| formula | space group | functional | result |
|---|---|---|---|
| K6H3ClF2 | C2/m | r2SCAN meta-GGA | effective mass of electrons 0.58 m₀ |
| Rb6OCl4 | R-3c | r²SCAN+rVV10 | ratio of bulk to shear moduli (K/G) 1.69; longitudinal elastic wave velocity (vl) 3.10 km/s; transverse acoustic velocity 1.78 km/s; Debye velocity 1.98 km/s; Debye temperature TD 185 K; minimum phonon thermal conductivity 0.37 W/mK |
| C15H10N2O | P-1 | r²SCAN+rVV10 | zz component of the O electric-field-gradient tensor in its principal axis system 16.6 ×10²¹ V/m²; EFG asymmetry parameter η at the O site 0.58; modulus of the oxygen nuclear quadrupole coupling e²Qq/h 10.3 MHz; maximum oxygen nuclear quadrupole resonance (NQR) frequency 2.92 MHz |
| GaAl4P5 | Imm2 | r²SCAN shifted to the HSE06 gap | index of refraction for a-polarized light (589 nm) 2.95; refractive index nb at 589 nm 2.94; refractive index n in the crystallographic c direction at λ = 589 nm 2.94 |
| Ta6NiRu5 | Immm | r2SCAN meta-GGA | L* (CIELAB colour) 78; CIELAB a* (+ red, − green) 1; b* -3; metric chroma C*ab 3 |
| beryllium phosphate | C2/c | r²SCAN+SOC | spin-splitting energy ΔE (VB) 0.00 meV; coefficient α of the SOC-induced valence-band spin splitting 0.00 eV Å; conduction band spin-splitting energy 0.00 meV; coefficient α of the linear-in-k spin splitting in the conduction band 0.00 eV Å |
| Mg3Rh3Sb | R-3m | r2SCAN meta-GGA | E_f -0.6 eV atom⁻¹ |
| SrCaRh2In4 | Amm2 | r2SCAN meta-GGA | hyperbolic window width 0.00 eV; mean ε2 over 800–2500 nm (interband only, no Drude term) 29 |
| alpha-potassium nitrate | Pnma | r²SCAN+SOC | r2SCAN band gap with spin-orbit coupling 3.51 eV |
| Ni6ZnAl3 | P21/m | r2SCAN meta-GGA | D(EF) 0.45 per eV per atom |
| NaCoScCl6 | P-31c | r²SCAN+U | zz component of the Cl electric-field-gradient tensor in its principal axis system -7.32 ×10²¹ V/m²; EFG asymmetry parameter η at the Cl site 0.29; modulus of the chlorine nuclear quadrupole coupling e²Qq/h 14.5 MHz; maximum chlorine nuclear quadrupole resonance (NQR) frequency 7.32 MHz |
| Y3Au2Al4 | C2/m | r2SCAN meta-GGA | small-sphere absorption in water over the 400–700 nm range 19 μm²/μm³; small-sphere absorption in water over the 700–1350 nm range 4.9 μm²/μm³ |
| Ga5AlSn | P4/mmm | r2SCAN meta-GGA | ρλ figure of merit along the worst transport axis 9.67 ×10⁻¹⁶ Ω m² |
| Fe5Pt4 | I4/mmm | r2SCAN meta-GGA | real dielectric function ε1(633 nm) -3.2; imaginary part of the relative permittivity at 633 nm 28 |
| Cs2LiYbAt6 | Fm-3m | r²SCAN+rVV10 | avg. Bader vol. (Cs) 43.4 Å^3; avg. Bader vol. (Li) 4.1 Å^3; avg. Bader vol. (Yb) 16.8 Å^3; avg. Bader vol. (At) 56.8 Å^3 |
| Y5Ru3Ga2 | I213 | r2SCAN meta-GGA | Y 4d PDOS at EF (states/eV/Y atom) 0.47; Ru 4d PDOS at EF (states/eV/Ru atom) 0.43; Ga 4s PDOS at EF (states/eV/Ga atom) 0.044; Ga 4p PDOS at EF (states/eV/Ga atom) 0.51 |